Relaxed structures from a DFT study of C on Si's site near the interface of nitrided SiO2 on the polar faces of 4H-SiC

They can include metastable forms and reference structures, such as a clean host or a free molecule. Learned potentials proposed many of the starting structures, and made any amorphous part.

A periodic cell (C167H6N26O124Si243, charge -1, net moment 1 μB), relaxed in HSE06:
566
Lattice="10.6704 11.089 0 -11.524 11.089 0 -0.4669 -0.38 26.8402" pbc="T T T"
C 7.566 11.749 0.593
C -3.499 11.781 0.574
C 3.351 7.317 0.722
C -9.492 13.131 0.73
C 1.644 13.13 0.703
C -5.152 17.704 0.74
C 2.899 18.378 0.708
C -0.193 19.029 0.702
C -0.978 2.92 0.797
C -4.737 6.521 0.779
C -1.351 14.027 0.816
C 1.206 5.045 0.856
N -2.686 8.794 0.933
N 8.404 8.792 0.931
N -5.662 9.563 0.904
N 5.432 9.569 0.929
N -0.526 10.99 0.946
C 0.815 16.145 0.88
N -0.963 22.05 0.93
N -1.828 5.833 0.999
C 0.275 8.08 0.961
N -8.624 10.243 0.974
N 2.494 10.264 0.975
N -6.494 12.459 0.956
N 4.61 12.469 0.959
N -4.35 14.65 1.026
N 6.687 14.696 0.991
N -7.357 15.34 0.983
N 3.788 15.372 0.994
N -2.257 16.909 1.028
Si -5.664 15.858 1.2
Si -6.043 7.856 1.323
Si -3.962 10.008 1.288
Si 7.121 9.998 1.313
Si -1.766 12.23 1.34
Si 9.311 12.209 1.333
Si 1.594 19.636 1.348
Si -1.453 20.375 1.325
Si 0.764 3.328 1.419
Si -2.299 4.145 1.431
Si 2.954 5.513 1.385
Si -0.131 6.289 1.404
Si -3.02 7.08 1.421
Si 5.037 7.876 1.375
Si 2.049 8.572 1.381
Si -1.025 9.328 1.373
Si -6.934 10.759 1.391
Si 4.17 10.763 1.397
Si -9.93 11.407 1.386
Si 1.186 11.413 1.386
Si -4.809 12.977 1.381
Si 6.278 12.988 1.376
Si -7.76 13.669 1.375
Si 3.358 13.672 1.377
Si 0.38 14.409 1.429
Si 2.544 16.606 1.444
Si -3.444 18.179 1.435
Si -2.711 15.206 1.465
Si 5.438 15.865 1.456
Si -0.563 17.333 1.487
C -6.085 7.777 3.228
C -3.953 10.036 3.215
C 7.153 10.027 3.229
C -1.824 12.233 3.242
C 9.273 12.221 3.234
C -5.648 15.937 3.199
C 1.586 19.583 3.246
C -1.375 20.325 3.235
C 0.754 3.334 3.291
C -2.247 4.095 3.302
C 2.894 5.574 3.275
C -0.101 6.304 3.297
C -3.099 7.062 3.295
C 5.028 7.79 3.261
C 2.037 8.516 3.281
C -0.97 9.27 3.276
C -6.94 10.733 3.275
C 4.168 10.742 3.284
C -9.929 11.465 3.272
C 1.175 11.473 3.274
C -4.797 12.942 3.266
C 6.306 12.949 3.264
C -7.801 13.678 3.268
C 3.305 13.683 3.275
C 0.345 14.422 3.302
C -2.665 15.179 3.323
C 5.447 15.92 3.32
C 2.475 16.655 3.311
C -0.526 17.375 3.336
C -3.523 18.149 3.299
Si 0.316 1.609 3.893
Si 2.466 3.84 3.898
Si -0.53 4.578 3.909
Si -3.52 5.334 3.928
Si 4.608 6.055 3.876
Si 1.611 6.795 3.901
Si -1.386 7.546 3.912
Si -4.378 8.303 3.878
Si 6.724 8.299 3.897
Si -7.372 9.009 3.883
Si 3.739 9.016 3.906
Si 0.744 9.745 3.899
Si -2.253 10.504 3.884
Si 8.86 10.487 3.868
Si -5.237 11.234 3.9
Si 5.872 11.234 3.903
Si -8.221 11.964 3.905
Si 2.881 11.963 3.911
Si -0.108 12.697 3.9
Si -3.104 13.448 3.906
Si 8.002 13.449 3.898
Si -6.08 14.209 3.861
Si 5.018 14.181 3.91
Si 2.046 14.919 3.924
Si -0.955 15.649 3.935
Si -3.97 16.415 3.899
Si 4.174 17.155 3.921
Si 1.183 17.876 3.922
Si -1.815 18.625 3.922
Si 0.315 20.827 3.89
C 0.312 1.611 5.785
C 2.456 3.84 5.789
C -0.536 4.577 5.796
C -3.529 5.329 5.808
C 4.593 6.062 5.781
C 1.599 6.795 5.798
C -1.398 7.542 5.8
C -4.391 8.289 5.784
C 6.715 8.286 5.796
C -7.377 9.007 5.789
C 3.73 9.012 5.803
C 0.739 9.744 5.793
C -2.259 10.491 5.782
C 8.852 10.482 5.772
C -5.243 11.232 5.798
C 5.865 11.232 5.801
C -8.224 11.966 5.798
C 2.877 11.967 5.803
C -0.117 12.701 5.791
C -3.104 13.446 5.797
C 8 13.445 5.791
C -6.081 14.196 5.77
C 5.018 14.186 5.798
C 2.032 14.927 5.808
C -0.962 15.661 5.814
C -3.962 16.416 5.794
C 4.165 17.156 5.806
C 1.172 17.883 5.811
C -1.823 18.627 5.807
C 0.313 20.827 5.787
Si 0.747 3.342 6.4
Si -2.249 4.09 6.401
Si 2.889 5.567 6.402
Si -0.114 6.309 6.404
Si -3.107 7.055 6.419
Si -6.093 7.789 6.424
Si 5.008 7.78 6.419
Si 2.02 8.516 6.424
Si -0.971 9.264 6.414
Si -3.964 10.006 6.419
Si 7.144 10.002 6.418
Si -6.949 10.734 6.422
Si 4.156 10.735 6.425
Si -9.932 11.463 6.403
Si 1.165 11.465 6.405
Si -1.827 12.207 6.404
Si 9.277 12.203 6.398
Si -4.814 12.96 6.413
Si 6.295 12.954 6.421
Si -7.784 13.699 6.399
Si 3.313 13.693 6.416
Si 0.32 14.427 6.415
Si -2.686 15.18 6.404
Si -5.664 15.917 6.413
Si 5.437 15.916 6.423
Si 2.46 16.655 6.421
Si -0.543 17.395 6.418
Si -3.534 18.136 6.423
Si 1.591 19.605 6.432
Si -1.393 20.348 6.42
C -1.4 1.108 8.277
C 0.742 3.341 8.286
C -2.263 4.094 8.275
C -5.244 4.825 8.312
C 2.886 5.566 8.287
C -0.128 6.313 8.282
C -3.113 7.05 8.312
C -6.102 7.783 8.316
C 5 7.777 8.312
C -9.087 8.515 8.331
C 2.011 8.515 8.322
C -0.976 9.267 8.307
C -3.972 10.001 8.311
C 7.135 9.998 8.31
C -6.956 10.731 8.32
C 4.148 10.733 8.318
C -9.935 11.457 8.285
C 1.162 11.46 8.283
C -1.832 12.2 8.281
C -4.817 12.959 8.308
C 6.287 12.957 8.31
C -7.784 13.697 8.285
C 3.312 13.697 8.294
C 0.314 14.431 8.297
C -2.694 15.184 8.281
C -5.67 15.914 8.308
C 2.456 16.656 8.3
C -0.555 17.402 8.295
C -3.536 18.134 8.318
C -1.398 20.352 8.315
Si -0.999 2.843 8.861
Si -3.959 3.598 8.932
Si 1.171 5.1 8.878
Si -1.825 5.809 8.922
Si -4.823 6.551 8.941
Si 3.294 7.281 8.949
Si 0.295 8.027 8.942
Si -2.684 8.779 8.936
Si 5.426 9.495 8.945
Si 2.435 10.241 8.948
Si -11.635 10.988 8.939
Si -0.541 10.99 8.932
Si -3.538 11.725 8.936
Si 7.566 11.722 8.934
Si -6.525 12.46 8.941
Si 4.577 12.461 8.938
Si -9.483 13.173 8.883
Si 1.612 13.172 8.886
Si -1.43 13.933 8.867
Si -4.391 14.687 8.936
Si -7.374 15.419 8.941
Si 3.721 15.42 8.946
Si 0.741 16.189 8.892
Si -2.252 16.896 8.937
Si -5.247 17.636 8.945
Si -3.106 19.862 8.942
Si -7.806 7.283 8.961
Si -5.677 9.5 8.953
Si -8.665 10.239 8.962
Si -0.13 19.113 8.958
C -1.014 2.841 10.711
C 1.167 5.112 10.739
C -9.478 13.16 10.747
C 1.616 13.161 10.745
C -1.443 13.929 10.715
C -3.959 3.603 10.826
C -1.83 5.805 10.821
C -4.83 6.548 10.834
C 0.274 8.024 10.846
C -2.69 8.787 10.827
C 5.415 9.485 10.845
C -11.633 10.996 10.845
C -0.539 11 10.835
C -3.541 11.728 10.835
C 7.563 11.726 10.83
C -6.535 12.457 10.84
C 4.566 12.461 10.83
C -4.388 14.69 10.835
C 0.734 16.201 10.752
C -2.253 16.892 10.84
C -5.249 17.635 10.844
C -3.108 19.87 10.835
C -7.823 7.274 10.868
C 3.279 7.274 10.855
C -5.691 9.487 10.855
C -8.678 10.231 10.876
C 2.423 10.238 10.854
C -7.375 15.418 10.852
C 3.714 15.421 10.852
C -0.149 19.109 10.868
Si 0.732 3.341 11.136
Si 0.301 14.428 11.14
Si -1.389 1.15 11.435
Si -2.233 4.07 11.433
Si -3.114 7.053 11.417
Si 7.12 10.002 11.448
Si -1.82 12.238 11.436
Si -4.83 12.967 11.448
Si 6.273 12.967 11.434
Si -2.662 15.155 11.442
Si -3.535 18.14 11.439
Si -5.241 4.824 11.467
Si 2.847 5.543 11.476
Si -0.127 6.282 11.466
Si -6.118 7.753 11.497
Si 4.983 7.752 11.492
Si -9.117 8.497 11.497
Si 1.981 8.505 11.463
Si -0.986 9.288 11.46
Si -3.985 10.006 11.456
Si -6.964 10.73 11.474
Si 4.139 10.73 11.45
Si -9.936 11.489 11.51
Si 1.16 11.489 11.494
Si -7.822 13.692 11.466
Si 3.274 13.693 11.455
Si -5.662 15.913 11.484
Si 2.41 16.633 11.489
Si -0.551 17.368 11.496
Si -1.407 20.373 11.48
C 0.725 3.336 12.86
C 0.296 14.42 12.864
C -1.376 1.179 13.334
C -3.115 7.063 13.273
C 1.956 8.501 13.339
C -4.004 10.016 13.344
C 7.108 10.012 13.332
C 4.133 10.716 13.337
C -1.807 12.265 13.336
C -4.852 12.978 13.321
C 6.253 12.977 13.301
C -3.532 18.152 13.303
C -2.205 4.06 13.357
C -5.213 4.829 13.375
C 2.821 5.506 13.408
C -0.142 6.261 13.407
C -6.143 7.719 13.42
C 4.958 7.724 13.417
C -9.141 8.484 13.387
C -1.002 9.323 13.363
C -6.976 10.714 13.369
C -7.845 13.705 13.379
C 3.25 13.701 13.361
C -2.63 15.14 13.362
C -5.628 15.922 13.405
C 2.379 16.592 13.424
C -1.417 20.404 13.391
C -9.94 11.511 13.505
C 1.156 11.509 13.48
C -0.567 17.343 13.452
Si 0.351 1.851 13.889
Si -2.698 2.363 13.923
Si 2.201 3.746 13.875
Si -0.382 4.396 13.889
Si -3.464 5.339 13.893
Si -1.439 7.593 13.921
Si -7.427 8.98 13.946
Si 3.67 8.99 13.91
Si -2.311 10.559 13.941
Si 8.799 10.559 13.939
Si 5.826 11.251 13.928
Si -0.077 12.931 13.886
Si -3.128 13.448 13.933
Si 1.774 14.825 13.877
Si -0.809 15.472 13.897
Si -3.868 16.425 13.926
Si -6.566 5.953 14.049
Si 1.557 6.751 14.011
Si -4.41 8.265 13.96
Si 6.691 8.27 13.965
Si 0.697 9.75 14.046
Si -5.288 11.257 13.96
Si -8.199 11.985 14.029
Si 2.9 11.977 13.991
Si -6.116 14.219 14.008
Si 4.983 14.213 13.975
Si -1.857 18.678 13.968
Si 4.54 5.962 14.067
Si -10.388 9.745 14.083
Si 1.125 17.818 14.1
C 0.731 3.315 15.173
C 0.302 14.386 15.177
H -4.395 8.256 15.44
H 6.705 8.272 15.445
O -3.25 5.495 15.509
O 3.445 8.963 15.527
O -3.573 16.555 15.537
O -2.718 2.186 15.562
N -1.663 7.814 15.624
O -7.629 8.927 15.57
O -2.567 10.745 15.577
O 8.552 10.738 15.575
O 3.209 12.047 15.613
O -3.15 13.277 15.573
O 4.53 5.664 15.711
N -5.252 11.513 15.704
N 5.874 11.49 15.668
O -7.898 12.067 15.657
N 4.933 14.174 15.732
O 4.068 16.723 15.681
N -2.032 18.876 15.684
N 1.603 6.818 15.763
N 0.69 9.434 15.792
N -6.178 14.195 15.772
N 0.296 20.512 15.83
N 1.184 17.876 15.887
Si 2.088 8.444 16.246
Si -3.627 11.842 16.197
Si 7.49 11.836 16.182
H 0.72 3.289 16.261
Si -8.985 8.428 16.31
Si 4.629 12.537 16.268
Si -6.49 12.569 16.34
H 0.289 14.354 16.264
Si -2.191 6.355 16.37
Si -2.538 17.411 16.435
O -0.82 5.453 16.503
Si -0.672 8.778 16.666
Si 4.553 15.551 16.717
O -1.172 16.529 16.693
Si -1.06 19.873 16.722
Si -6.529 15.578 16.763
Si 0.539 6.239 16.988
Si 0.157 17.344 17.209
O -0.028 7.631 17.631
O -5.004 5.164 17.653
O -2.907 6.774 17.726
O -5.372 16.223 17.71
O -0.427 18.769 17.743
O -8.547 8.41 17.844
O 2.541 8.402 17.768
O -1.374 9.644 17.835
O -3.658 11.926 17.776
O 7.481 11.927 17.763
O -3.281 17.826 17.778
O 4.504 12.569 17.883
O -7.593 15.034 17.905
O 3.502 14.967 17.851
O -1.736 20.798 17.866
O -6.619 12.652 17.969
O 1.099 5.553 18.336
Si -4.219 6.267 18.516
Si -4.639 17.404 18.528
O 5.936 7.623 18.62
O -0.153 11.687 18.749
Si 3.565 13.599 18.738
O 0.641 16.727 18.659
O -5.123 7.576 18.816
O 0.26 0.661 18.91
O 2.084 12.98 18.853
Si -7.534 13.706 18.857
O -8.998 13.04 19.007
Si -1.111 10.456 19.205
Si 7.148 11.415 19.247
Si 2.411 8.761 19.322
O -5.063 10.253 19.349
O 5.986 10.277 19.266
Si 9.992 10.472 19.278
Si -3.943 11.431 19.277
Si -8.66 8.818 19.389
O 2.028 10.333 19.386
O -9.06 10.382 19.419
Si 1.278 11.766 19.508
Si -9.806 11.81 19.627
Si 5.494 8.77 19.676
O -3.624 5.535 19.807
Si 0.661 6.209 19.779
Si -5.574 8.768 19.815
O 8.523 10.804 19.802
O -2.532 10.872 19.776
O 3.906 8.676 19.932
O -0.959 5.987 20.044
O 1.353 7.697 19.958
O -7.174 8.722 20.002
O -4.095 16.901 19.96
O 6.883 12.731 20.139
O -4.211 12.767 20.139
Si 0.218 17.425 20.105
O 0.971 18.886 20.127
O 4.134 13.72 20.235
O -1.42 17.28 20.308
O -7.028 13.967 20.378
O -0.405 9.83 20.553
O -0.833 20.917 20.631
Si -2.312 5.371 20.742
O -2.62 14.897 20.798
Si -2.781 16.523 20.826
O 1.362 5.291 20.883
O 6.236 8.366 21.037
O -2.285 3.757 21.072
O 0.96 11.985 21.088
O -4.94 8.421 21.25
O -10.085 11.932 21.227
Si -3.661 13.751 21.311
Si -3.299 2.529 21.419
O 0.786 16.687 21.445
Si 0.204 10.718 21.8
Si 4.511 13.589 21.802
Si -10.872 10.669 21.898
Si -6.437 13.868 21.903
O -4.963 14.546 21.861
O -2.684 6.262 22.024
O 5.987 14.223 22.011
O -3.408 10.304 22.172
O 7.919 9.908 22.27
O -6.14 12.312 22.281
O 4.535 12.086 22.399
O -3.162 16.932 22.353
Si 1.214 5.289 22.476
Si 6.622 8.979 22.457
O 8.024 12.586 22.488
O -2.969 12.869 22.48
Si -4.479 9.179 22.585
O 3.38 14.359 22.636
O 1.272 9.964 22.715
O -9.803 9.891 22.843
O -0.987 11.215 22.753
O -0.53 0.048 22.875
O 1.731 3.83 22.923
O -0.341 5.329 22.974
Si -2.553 11.39 22.996
Si 0.856 16.863 23.05
O 1.98 6.552 23.128
O 5.426 9.8 23.092
Si 8.551 11.163 23.059
O -7.291 14.517 23.104
O -5.725 9.908 23.294
O 6.871 7.757 23.446
Si -3.271 6.606 23.47
O 1.886 18.026 23.46
O -3.812 8.115 23.569
Si -6.231 11.403 23.611
Si 4.719 11.103 23.676
O -0.561 17.233 23.725
Si -3.903 17.474 23.659
O -4.511 5.602 23.783
O 1.373 15.514 23.755
O -7.789 11.319 23.932
Si 2.91 3.756 24.023
Si 2.743 14.729 24.061
Si 1.851 9.946 24.243
Si -9.013 10.324 24.2
O -5.051 16.404 24.226
O 3.334 10.61 24.276
Si -0.758 5.598 24.517
O -2.07 6.534 24.541
O -6.469 7.193 24.548
O 8.123 10.894 24.613
O -2.913 11.089 24.562
O 1.787 8.442 24.721
O 2.909 5.126 24.848
Si -5.725 5.777 24.826
Si 2.059 6.719 24.814
Si -8.037 7.486 24.773
O 3.871 15.649 24.788
O -2.857 17.697 24.844
O -8.408 9.029 24.931
O 5.646 11.764 24.853
O -5.368 11.99 24.864
O 2.268 13.463 24.962
O -8.996 13.61 25.018
O 1.036 11.07 25.142
Si -1.379 17.147 25.117
O -0.113 1.952 25.249
O -9.972 11.131 25.204
O -0.422 13.232 25.224
O -1.24 4.241 25.252
O 0.507 6.247 25.276
O -2.874 2.179 25.351
O -3.187 13.438 25.361
C -5.524 16.366 25.442
Si 7.124 11.788 25.543
Si -3.888 11.956 25.542
O -1.536 15.558 25.462
Si 1.036 12.613 25.645
Si 1.407 1.583 25.696
Si -1.415 2.744 25.794
Si -1.729 13.985 25.835
O -6.014 15.366 25.927
O -5.405 17.479 26.136
O 2.216 17.785 26.135
O -0.678 18.219 26.146
O -4.969 5.906 26.239
O 3.02 7.064 26.172
H 0.762 4.67 26.607
H 0.39 15.774 26.631
